Calculations on Sc4PtAg3 (space group P4/mmm) with PET-OMat-S (machine-learned potential) yield a shear modulus (Hill average) of 27.30 GPa, a Young's modulus (Hill average) of 74.10 GPa, an elastic constant C11 of 109.3 GPa, an elastic constant C12 of 78.69 GPa, an elastic constant C13 of 76.65 GPa and an elastic constant C33 of 98.67 GPa.
With SevenNet-0 (machine-learned potential), we obtain for Y4NO3 (space group Pm-3m) a shear modulus (Hill average) of 75.00 GPa, a Young's modulus (Hill average) of 193.8 GPa, an elastic constant C11 of 312.5 GPa, an elastic constant C12 of 76.73 GPa, an elastic constant C44 of 54.96 GPa and a Poisson's ratio (Hill average) of 0.292.
With PBEsol, we obtain for Li6SbO5I (space group F-43m) a shear modulus (Hill average) of 30.21 GPa, a Young's modulus (Hill average) of 76.28 GPa, an elastic constant C11 of 85.25 GPa, an elastic constant C12 of 37.62 GPa and an elastic constant C44 of 35.43 GPa.
Calculations on Cs2SCl6 (space group Fm-3m) with PET-OMAD-S (machine-learned potential) yield a shear modulus (Hill average) of 10.73 GPa, a Young's modulus (Hill average) of 24.96 GPa, an elastic constant C11 of 24.07 GPa, an elastic constant C12 of 6.49 GPa, an elastic constant C44 of 12.26 GPa and a Poisson's ratio (Hill average) of 0.163.
Calculations on Cd6TeS5 (space group Cm) with PET-OMat-S+D3(BJ) (machine-learned potential) yield a shear modulus (Hill average) of 9.76 GPa, a Young's modulus (Hill average) of 25.86 GPa and a Poisson's ratio (Hill average) of 0.325.
Calculations on V4FeCo5Al2 (space group I4/mmm) with MACE-MPA-0 (machine-learned potential) (remark: doubtful: it relaxed to a cell whose proportions differ from the given one's by over 8%) yield a shear modulus (Hill average) of 68.69 GPa, a Young's modulus (Hill average) of 183.9 GPa, a highest zone-centre vibration of the computed cell of 384.1 cm⁻¹, a Poisson's ratio (Hill average) of 0.339, a longitudinal speed of sound in a polycrystal of 6.266 km/s and a transverse speed of sound in a polycrystal of 3.095 km/s.
Calculations on silver lanthanum fluoride (AgLaF4) (space group P4/mmm) with PBEsol yield a shear modulus (Hill average) of 21.72 GPa, a Young's modulus (Hill average) of 59.44 GPa, an elastic constant C11 of 141.0 GPa, an elastic constant C12 of 65.04 GPa and an elastic constant C13 of 47.70 GPa.
Calculations on gallium tin telluride (Ga2SnTe) (space group I-42d) with PBEsol yield a shear modulus (Hill average) of 23.46 GPa, a Young's modulus (Hill average) of 59.53 GPa, an elastic constant C11 of 63.93 GPa, an elastic constant C12 of 33.54 GPa, an elastic constant C13 of 31.48 GPa and an elastic constant C33 of 65.04 GPa.
Calculations on SrTaO3 (space group Imma) with MACE-MPA-0 (machine-learned potential) yield a shear modulus (Hill average) of 46.44 GPa, a Young's modulus (Hill average) of 128.2 GPa, a Poisson's ratio (Hill average) of 0.380, a longitudinal speed of sound in a polycrystal of 5.513 km/s, a transverse speed of sound in a polycrystal of 2.427 km/s and an elastic Debye temperature of 344.0 K.
With PET-OMat-S (machine-learned potential), we obtain for CaLuNi2As2 (space group P-3m1) a shear modulus (Hill average) of 42.00 GPa, a Young's modulus (Hill average) of 108.6 GPa, an elastic constant C11 of 175.0 GPa, an elastic constant C12 of 91.96 GPa, an elastic constant C13 of 45.45 GPa and an elastic constant C33 of 111.1 GPa.
With PBEsol, we obtain for lithium bismuth antimonide (Li9Bi2Sb) (space group Immm) a shear modulus (Hill average) of 24.66 GPa, a Young's modulus (Hill average) of 58.54 GPa, a highest zone-centre vibration of the computed cell of 390.2 cm⁻¹, an energy of mixing from Li3Sb and Li3Bi in the Fm-3m structure of 1.159 meV/atom, a Poisson's ratio (Hill average) of 0.187 and a longitudinal speed of sound in a polycrystal of 3.711 km/s.
Calculations on intermetallic Au4Cu (space group I4/mmm) with PET-OMat-S (machine-learned potential) yield a shear modulus (Hill average) of 14.03 GPa, a Young's modulus (Hill average) of 40.67 GPa, an elastic constant C11 of 144.5 GPa, an elastic constant C12 of 123.5 GPa, an elastic constant C13 of 130.8 GPa and an elastic constant C33 of 141.7 GPa.
Calculations on KLiCdO2 (space group P3m1) with PET-MAD-S 1.6 (machine-learned potential) yield a shear modulus (Hill average) of 32.02 GPa, a Young's modulus (Hill average) of 82.34 GPa, an elastic constant C11 of 99.67 GPa, an elastic constant C12 of 40.94 GPa, an elastic constant C13 of 44.00 GPa and an elastic constant C33 of 122.9 GPa.
Calculations on Be2CdHgTe4 (space group I-4) with MACE-MPA-0+D3(BJ) (machine-learned potential) yield a shear modulus (Hill average) of 21.16 GPa, a Young's modulus (Hill average) of 56.03 GPa, an elastic constant C11 of 73.00 GPa, an elastic constant C12 of 46.11 GPa, an elastic constant C13 of 44.31 GPa and an elastic constant C33 of 63.45 GPa.
With PET-OMAD-S (machine-learned potential), we obtain for intermetallic PtAgCuAl3 (space group Pmm2) a shear modulus (Hill average) of 19.66 GPa, a Young's modulus (Hill average) of 55.62 GPa, a Poisson's ratio (Hill average) of 0.414, a longitudinal speed of sound in a polycrystal of 4.290 km/s, a transverse speed of sound in a polycrystal of 1.640 km/s and an elastic Debye temperature of 215.6 K.
With MACE-MPA-0 (machine-learned potential), we obtain for Au2CuAsSe4 (space group I-42m) a shear modulus (Hill average) of 5.34 GPa, a Young's modulus (Hill average) of 15.49 GPa, an elastic constant C11 of 52.07 GPa, an elastic constant C12 of 47.66 GPa, an elastic constant C13 of 51.41 GPa and an elastic constant C33 of 70.72 GPa.
Calculations on cesium potassium rubidium telluride (Cs4KRb3Te4) (space group P-43m) with MACE-MPA-0 (machine-learned potential) yield a shear modulus (Hill average) of 3.28 GPa, a Young's modulus (Hill average) of 9.00 GPa, a highest zone-centre vibration of the computed cell of 77.03 cm⁻¹, an energy of mixing from CsRbTe and CsKTe in the F-43m structure of 0.043 meV/atom, a Poisson's ratio (Hill average) of 0.371 and a longitudinal speed of sound in a polycrystal of 2.180 km/s.
Calculations on CsYIn2I6 (space group R3) with MACE-MPA-0 (machine-learned potential) yield a shear modulus (Hill average) of 2.25 GPa, a Young's modulus (Hill average) of 6.13 GPa, an elastic constant C11 of 11.06 GPa, an elastic constant C12 of 8.42 GPa, an elastic constant C13 of 4.72 GPa and an elastic constant C33 of 9.89 GPa.
With SevenNet-0 (machine-learned potential), we obtain for Al3Cu3SeS5 (space group P31m) a shear modulus (Hill average) of 22.90 GPa, a Young's modulus (Hill average) of 61.96 GPa, a highest zone-centre vibration of the computed cell of 486.2 cm⁻¹, an energy of mixing from CuAlSe2 and CuAlS2 in the P3m1 structure of 12.59 meV/atom, a Poisson's ratio (Hill average) of 0.353 and a longitudinal speed of sound in a polycrystal of 5.266 km/s.
Calculations on MgZnNa2F6 (space group Fm-3m) with PET-MAD-S 1.6 (machine-learned potential) yield a shear modulus (Hill average) of 39.09 GPa, a Young's modulus (Hill average) of 101.4 GPa, an elastic constant C11 of 159.9 GPa, an elastic constant C12 of 45.10 GPa, an elastic constant C44 of 30.08 GPa and a Poisson's ratio (Hill average) of 0.297.
With PET-OMat-S (machine-learned potential), we obtain for intermetallic HfIn2Zn (space group I-4m2) a shear modulus (Hill average) of 27.49 GPa, a Young's modulus (Hill average) of 73.89 GPa, an elastic constant C11 of 98.06 GPa, an elastic constant C12 of 89.36 GPa, an elastic constant C13 of 54.76 GPa and an elastic constant C33 of 118.0 GPa.
With PBEsol, we obtain for Ga4AlN3O3 (space group Pmm2) a shear modulus (Hill average) of 47.88 GPa, a Young's modulus (Hill average) of 126.1 GPa, a highest zone-centre vibration of the computed cell of 836.4 cm⁻¹, an energy of mixing from Al5N3O3 and Ga5N3O3 in the Pmm2 structure of 38.48 meV/atom, a Poisson's ratio (Hill average) of 0.317 and a longitudinal speed of sound in a polycrystal of 6.016 km/s.
With r2SCAN, we obtain for InVO4 (space group Cmcm) a shear modulus (Hill average) of 45.75 GPa, a Young's modulus (Hill average) of 117.0 GPa, a Poisson's ratio (Hill average) of 0.278, a longitudinal speed of sound in a polycrystal of 5.646 km/s and a transverse speed of sound in a polycrystal of 3.129 km/s.
Calculations on Ga5N2P2As (space group Imm2) with MACE-MPA-0 (machine-learned potential) yield a shear modulus (Hill average) of 40.67 GPa, a Young's modulus (Hill average) of 105.7 GPa, a Poisson's ratio (Hill average) of 0.300, a Vickers hardness (empirical estimate) of 6.141 GPa, a longitudinal speed of sound in a polycrystal of 5.376 km/s and a transverse speed of sound in a polycrystal of 2.874 km/s.
Calculations on Ga3InPSbAs2 (space group Pmm2) with PET-MAD-S 1.6 (machine-learned potential) yield a shear modulus (Hill average) of 35.23 GPa, a Young's modulus (Hill average) of 88.31 GPa, a highest zone-centre vibration of the computed cell of 342.6 cm⁻¹, an energy of mixing from InGa3PAs3 and InGa3PSb3 in the Pmm2 structure of -0.221 meV/atom, a Poisson's ratio (Hill average) of 0.253 and a Vickers hardness (empirical estimate) of 5.320 GPa.
Calculations on intermetallic Li2PdGa (space group F-43m) with PET-OMAD-S (machine-learned potential) yield a shear modulus (Hill average) of 27.65 GPa, a Young's modulus (Hill average) of 73.64 GPa, an elastic constant C11 of 87.72 GPa, an elastic constant C12 of 65.33 GPa, an elastic constant C44 of 49.82 GPa and a Poisson's ratio (Hill average) of 0.331.
With MACE-MPA-0 (machine-learned potential), we obtain for Cd2MgSbClI2 (space group Pm) a shear modulus (Hill average) of 5.65 GPa, a Young's modulus (Hill average) of 14.62 GPa, a Poisson's ratio (Hill average) of 0.295, a longitudinal speed of sound in a polycrystal of 2.204 km/s, a transverse speed of sound in a polycrystal of 1.189 km/s and an elastic Debye temperature of 116.3 K.
With MACE-MPA-0 (machine-learned potential), we obtain for NaCs2AsBr2Cl4 (space group I4/mmm) a shear modulus (Hill average) of 9.85 GPa, a Young's modulus (Hill average) of 24.45 GPa, a highest zone-centre vibration of the computed cell of 231.3 cm⁻¹, a Poisson's ratio (Hill average) of 0.242, a longitudinal speed of sound in a polycrystal of 2.912 km/s and a transverse speed of sound in a polycrystal of 1.700 km/s.
Calculations on H2ScBr5 (space group P1) with PET-OMat-S+D3(BJ) (machine-learned potential) yield a shear modulus (Hill average) of 9.87 GPa, a Young's modulus (Hill average) of 23.35 GPa and a Poisson's ratio (Hill average) of 0.183.
With SevenNet-0 (machine-learned potential), we obtain for CdBaB2O5 (space group C2) a shear modulus (Hill average) of 18.04 GPa, a Young's modulus (Hill average) of 47.64 GPa, a Poisson's ratio (Hill average) of 0.320, a longitudinal speed of sound in a polycrystal of 3.926 km/s, a transverse speed of sound in a polycrystal of 2.020 km/s and an elastic Debye temperature of 275.2 K.
With MACE-MPA-0 (machine-learned potential), we obtain for Cd4SiGeO8 (space group F-43m) a shear modulus (Hill average) of 46.67 GPa, a Young's modulus (Hill average) of 125.9 GPa, an elastic constant C11 of 201.6 GPa, an elastic constant C12 of 107.8 GPa, an elastic constant C44 of 46.53 GPa and a Poisson's ratio (Hill average) of 0.349.
Calculations on intermetallic PtRh3 (space group Cmmm) with PET-OMAD-S (machine-learned potential) yield a shear modulus (Hill average) of 159.4 GPa, a Young's modulus (Hill average) of 405.9 GPa, a Poisson's ratio (Hill average) of 0.273, a longitudinal speed of sound in a polycrystal of 5.815 km/s, a transverse speed of sound in a polycrystal of 3.248 km/s and an elastic Debye temperature of 448.3 K.